Calculated properties

[PBEsol + a Boltzmann size-effect model] MgCu2-type LuAl2, single-crystalline, specularity parameter p = 0, average over crystal orientations (remark: not checked against measurements; its bulk resistivity comes from a calculation that missed its lab check): thin-film resistivity at 295 K (5 nm thick) = 38.9 μΩ cm, thin-film resistivity at 295 K (10 nm thick) = 31.5 μΩ cm, thin-film resistivity at 295 K (20 nm thick) = 27.7 μΩ cm, thin-film resistivity at 295 K (50 nm thick) = 25.6 μΩ cm
[ωB97M-V//ωB97X-D3(BJ)] gas-phase dissociation Zn(acac)2⁺ → Zn(acac)⁺ + acac, acac: acetylacetonato (remark: not checked against measurements): dissociation energy at 0 K = 3.11 eV
[transition-state theory on r2SCAN+rVV10 (no better than guessing on published processes)] bare W(110) versus amorphous Si3N4 with surface densities of 4.3 nm⁻² NH2 and 4.3 nm⁻² NH, initial uptake of MoCl5 after the inhibitor dichlorodimethylsilane (100 Pa; a full layer wherever it stays), precursor partial pressure 10 Pa (remark: this method missed its lab check on sticking probabilities; first steps on ideal surfaces, not a film's selectivity; one patch of a glass that a learned potential made; the slab has a lower form; this approach missed its lab check on selectivity; uptake on Si3N4 is rough; uptake on W(110) may be too high): log10 of the uptake rate on W(110) over that on Si3N4 (250 °C) = 8.6, log10 of the uptake rate on W(110) over that on Si3N4 (400 °C) = 8.0, log10 of the uptake rate on W(110) over that on Si3N4 (550 °C) = 7.6
[rev-vdW-DF2//r2SCAN+rVV10] YF3(010), reaction Y* + F* + Si(CH3)3(OCH3)(g) → Y(OCH3)* + SiF(CH3)3(g) at a top Y atom (originally bonded to 8 F), 1.66 nm² surface cell (remark: not checked against measurements): reaction energy of the ligand's uptake = -0.01 eV
[transition-state theory on rev-vdW-DF2//r2SCAN+rVV10] bare Mo(110) surface, MoO2Cl2 adsorbed on a full inhibitor layer of butanoic acid (bound by nPrCOOH → C4H7O* + O* + ½ H2; 3.9 per nm²), 1.54 nm² supercell (remark: not checked against measurements; it binds more strongly between the inhibitors; the inhibitors move aside, over an unknown barrier; with estimated vibrations): Arrhenius activation energy of molecular desorption (400 °C) = 0.78 eV, log10 of the rate constant of molecular desorption in s⁻¹ (250 °C) = 10.6, log10 of the rate constant of molecular desorption in s⁻¹ (400 °C) = 12.3
[ωB97X-D3(BJ)] gaseous CaH2⁺, doublet, rearranged, cation of: calcium dihydride: zero-point energy = 0.314 eV
[rev-vdW-DF2//r2SCAN+rVV10] bulk HfO2 crystal (P21/c), etch reaction HfO2(s) + 4 Hhfac(g) → Hf(hfac)4(g) + 2 H2O(g) (remark: only r2SCAN+rVV10 has a lab check's verdict): overall reaction energy per atom removed = -0.57 eV
[r2SCAN] amorphous In-Ga-Zn oxide (In:Ga:Zn = 2:2:1), In atom (with a share of the trapped electrons; neighbours O at 2.18, 2.19, 2.22, 2.23 and 2.37 Å; nearest metal In at 2.79 Å; 2.87 Å from the defect) at interstitial H (charge -1; as a hydroxyl; nearest metals Zn at 2.4 Å, Zn at 2.5 Å, In at 2.8 Å, In at 2.9 Å and In at 2.9 Å) (remark: such values missed their lab check, which had only other elements; a learned potential made the glass; metals trap two of the electrons, and in HSE06 such forms are almost never as stable as charge +1; includes a lasting rearrangement of the glass): quadrupole coupling C_Q of ¹¹⁵In = -175 MHz, field-gradient asymmetry η = 0.63
[harmonic transition-state theory on r2SCAN+rVV10//rev-vdW-DF2] reaction Ti(N(CH3)2)2(NH2)* → Ti(N(CH3)2)2(NH)* + H* on N/Ti-terminated TiN(100) (remark: the same calculation in rev-vdW-DF2 missed its lab check on barriers): log10 of the forward rate constant in s⁻¹ (200 °C) = 4.1, log10 of the forward rate constant in s⁻¹ (300 °C) = 5.6, log10 of the forward rate constant in s⁻¹ (400 °C) = 6.7, log10 of the backward rate constant in s⁻¹ (300 °C, per site at unit coverages) = 5.2
[rev-vdW-DF2] CCHCH(C)O adsorbed on Ir(111): shortest bond from adsorbate C to surface Ir = 1.98 Å, shortest bond from adsorbate O to surface Ir = 2.06 Å, longest C-C bond length within the adsorbate = 1.56 Å, longest C-H bond length within the adsorbate = 1.11 Å, C-O bond length within the adsorbate = 1.41 Å
[DD-PBE0 on HSE06 geometries] monoclinic Ga2O3, O interstitial adjacent to an O interstitial, -1 charge state, S = 1/2, near-Ci symmetry (remark: this charge is never the stable one): net spin on all the Ga atoms = -0.01 electrons, net spin on all the O atoms = 1.01 electrons
[LAK on r2SCAN geometries] amorphous In-Ga-Zn oxide (In:Ga:Zn = 4:1:1), O atom (bonded to 1 In, 1 Ga and 1 Zn; 3.13 Å from the defect) at interstitial H (charge +1; as a hydroxyl; nearest metals Ga at 2.4 Å, In at 2.7 Å, In at 2.7 Å, Ga at 2.9 Å and Ga at 3.1 Å) (remark: such values missed their lab check; a learned potential made the glass): quadrupole coupling C_Q of ¹⁷O = 4.23 MHz
[HSE06 on r2SCAN+rVV10 geometries] P42/nmc-phase Hf0.5Zr0.5O2 with 6.25% Gd and 3.12% Ge cation substitution, compensated by vacancies on 1.56% of the O sites, zero external stress, random alloy modelled by one Zr15Hf14Gd2GeO63 SQS (remark: not checked against measurements; 4f levels left out): computed band gap (counting any defect levels) = 5.80 eV
[r2SCAN+rVV10] SiMe3Cl adsorbed on α-quartz SiO2(0001) with 9.7 geminal silanols per nm², undissociated, 0.70 molecules/nm²: shortest nonbonded distance from adsorbate Cl to surface Si = 3.69 Å, largest change in Si-Cl bond length on adsorption = 0.014 Å
[PBEsol + Landauer transport] the hcp Ru(0001) / FeB-type HfSi(010) junction, listed from the bottom up, matched at 12:2 surface cells, strained by up to 1.7%, each crystal's close-packed rows turned from the last one's by 1° (remark: the same calculation in r2SCAN missed its lab check on sharp joins of pure metals; an idealized interface; may not be converged): specific resistance = 5.16 fΩ m², mean electron reflection probability (incident from the lower Ru) = 92.2 %, mean electron reflection probability (incident from the upper HfSi) = 45.1 %, Landauer conductance per area = 0.1330 ×10¹⁵ S/m²
[ωB97M-V//PBE0-D3(BJ)] gas-phase reaction [Cu(NEtMe)]2 → 2 Cu(NEtMe) (remark: not checked against measurements): dissociation enthalpy at 298 K = 251.6 kJ/mol, Gibbs energy of reaction at 298 K and 1 bar = 189 kJ/mol, Gibbs energy of reaction at 500 K and 1 bar = 145 kJ/mol, Gibbs energy of reaction at 700 K and 1 bar = 101 kJ/mol
[PBE0-D3(BJ) on r2SCAN+rVV10 geometries] amorphous SiO2 with one OH group per six Si atoms (Si36O75H6 model), reaction Si-O + HF → Si-F + H-O of one molecule with one Si-O bond, for one 1.64 Å Si–O bond chosen for its low-energy transition state, attacked Si coordinated by 4 O, leaving O by 2 Si, Si–O–Si angle 120° (remark: the same calculation in r2SCAN+rVV10 missed its lab check on reaction energies; the glass is a bond-switching model; counted from a lower form of the glass): reaction energy (from the free gas and the empty glass, negative if favourable) = -0.57 eV
[r2SCAN+rVV10] Pca21-phase HfO2 doped with 12.5% Al and 6.25% Ce (cation-site basis) and containing 3.12% compensating O vacancies (O-site basis), stress-free, one Hf26Al4Ce2O62 SQS, homogeneous ferroelectric reversal, oxygen shifting across the cation planes via the Pbcm phase (remark: this method missed its lab check; real films switch at far lower fields): intrinsic coercive field from the path's steepest slope (forward) = 17.7 MV/cm, intrinsic coercive field from the path's steepest slope (backward) = 17.9 MV/cm
[optB88-vdW//rev-vdW-DF2] F loss from SiF3I* to give SiF2I* and F* on the Si-terminated (10-11) facet of hexagonal-phase MoSi2 (remark: the same calculation in rev-vdW-DF2 missed its lab check; a lower path, on which other bonds change too, may exist; further bonds break past the saddle): activation barrier from the adsorbed reactant = 1.11 eV, energy of the transition state relative to the gas-phase reactant = 0.66 eV
[r2SCAN+rVV10] Hf0.5Zr0.5O2 in the tetragonal P42/nmc phase with 6.25% carbon substitution on the cation sublattice, zero external stress, random alloy modelled by one Hf15Zr15C2O64 SQS (remark: the tetragonal cell is distorted, and is tetragonal only on average): mean Born effective charge of C = 2.62 e, mean Born effective charge of Hf = 5.21 e, mean Born effective charge of Zr = 5.33 e, mean Born effective charge of O = -2.55 e
[HSE06+rVV10 on r2SCAN+rVV10 geometries] one Ga atom on free-standing monolayer GaS with one S vacancy in the upper face (remark: the same calculation in r2SCAN+rVV10 missed its lab check; may not be converged): binding energy (at its deepest site, against the free atom, positive if bound) = 2.02 eV, energy relative to the free atom (at the transition state for passing through) = 0.65 eV, energy relative to an adatom on the pristine sheet (at its deepest site) = -1.21 eV, energy relative to an adatom on the pristine sheet (at the transition state for passing through) = 1.47 eV
[spin-polarized r2SCAN+rVV10 on geometries relaxed without spin] a shorted capacitor of tetragonal (P4mm) BaTiO3 (001) between SrO-ended SrRuO3(001) electrodes, 25 cation planes thick, ending in TiO2, cubic perovskite SrRuO3 strained to fit the film, abrupt single-domain model (remark: the same calculation in HSE06 missed its lab check; a band edge is near the Fermi level in r2SCAN+rVV10, so carriers may spill into the film): electron barrier (interface that the polarization points away from) = 1.13 eV, electron barrier (interface that the polarization points toward) = 0.20 eV, hole barrier (interface that the polarization points away from) = 1.08 eV, hole barrier (interface that the polarization points toward) = 2.01 eV
[r2SCAN ΔSCF] amorphous InGaZnO4, Zn atom (neighbours O at 2.08, 2.13, 2.15 and 2.15 Å; H at 1.58 Å; nearest metal Zn at 2.73 Å; 1.58 Å from the defect) at an O vacancy holding one H (charge -1; as H on metal; the missing O was bonded to 1 In and 3 Zn; nearest metals In at 1.4 Å, Zn at 2.2 Å, Zn at 2.4 Å, Zn at 3.0 Å and In at 3.2 Å) (remark: not checked against measurements; a learned potential made the glass; metals trap two of the electrons, and in HSE06 such forms are almost never as stable as charge +1; includes a lasting rearrangement of the glass; without the cell's charged background, about 0.2 eV higher per unit of positive charge): core-level Zn 2p binding-energy shift (relative to its element's mean in the defect-free film) = 0.14 eV
[r2SCAN+rVV10] an adatom of Te on free-standing monolayer 2H-WS2 (remark: not checked against measurements): binding energy of the free neutral atom to the sheet (positive if bound) = 0.88 eV
[r2SCAN+rVV10] substrate-free ZrO2 film with a thickness of 2 cation layers, cut parallel to the (001) plane of the polar Pca21 crystal, polar axis ∥ c, bare, relaxed in-plane cell, as-cut areas, +/− faces defined by as-cut P (remark: not checked against measurements): energy of the crystal that it was cut from relative to the bulk monoclinic (P21/c) phase = 34.8 meV per cation
[ωB97M-V/SMD//B3LYP-D4] cleavage of the Si–N bond of the silicon nitride cluster model Si(NHSiH3)3-NH2 by H2SO4 in aqueous solution, extra explicit H2O: 3, etchant: 1 mol/L, preassociated, mechanism: associative (remark: this method missed its lab check; in ωB97M-V/SMD it lies below a neighboring minimum, so is no barrier from that side): Gibbs energy of the first transition state relative to the separated reactants (Si-O forms and H transfer, 25 °C) = -10.0 kJ/mol
[r2SCAN on PBEsol geometries] TiSi2 (Fddd), randomly placed Ti vacancies, 2.9 per 100 lattice sites, or 9% of the Ti sites: rough share of the projected density of states at the Fermi level (on Ti) = 79 %, rough share of the projected density of states at the Fermi level (on Si) = 21 %
[TASK on r2SCAN geometries] As-substituted SnO2 (P42/mnm, Sn-site dopant fraction x = 6.25%, N_As = 1.7×10²¹ cm⁻³), periodic dopants in charge state q = 0, undoped lattice parameters from r2SCAN, w/o SOC (remark: the same calculation in HSE06 missed its lab check): computed change in the band gap (undoped host with as many electrons in jellium) = -0.030 eV, rise of the absorption edge (undoped host with as many electrons in jellium) = 1.717 eV, optical effective mass (undoped host with as many electrons in jellium) = 0.456 m_e, unscreened plasma energy (undoped host with as many electrons in jellium) = 2.28 eV
[r2SCAN] amorphous indium gallium zinc oxide with an atomic ratio of In:Ga:Zn = 2:1:1, O atom (bonded to 1 In and 2 Ga; 3.51 Å from the defect) at an O vacancy (charge 0; the missing O was bonded to 1 In and 2 Ga; nearest metals Ga at 1.6 Å, Ga at 1.6 Å, In at 2.1 Å, Zn at 3.2 Å and In at 3.2 Å) (remark: not checked against measurements; a learned potential made the glass; with the core hole its sign may differ): initial-state O 1s binding-energy shift (relative to its element's mean in the defect-free film) = 0.15 eV, initial-state O 1s binding-energy shift (relative to the same atom without the defect) = 0.01 eV
[B2GP-PLYP-D3(BJ)//ωB97X-D3(BJ)] gas-phase dissociative ionization e⁻ + GeH(NMe2) → Ge(NMe2) + H⁺ + 2 e⁻ (remark: not checked against measurements): thermochemical threshold energy at 0 K = 16.45 eV
[r2SCAN+rVV10 on r2SCAN geometries] Cu interstitial in a-Ga2O3, +2 charge state, average over supercells (remark: not checked against measurements; a learned potential made the glass; a lower path may be missing): barrier to migrate 10 Å from its lowest site = 3.12 eV
[RPBE] 3-atom Co cluster on the bare NiAl(110) surface, lowest-lying isomer found, unreacted with the support (remark: the same calculation in r2SCAN+rVV10 missed its lab check; a cluster changed between flat and heaped in this method): binding energy per atom against isolated adatoms (positive if bound) = 0.23 eV, energy to detach one atom as an isolated adatom = 0.56 eV, energy per atom relative to the bulk metal = 1.17 eV, binding energy per atom against free atoms (positive if bound) = 3.18 eV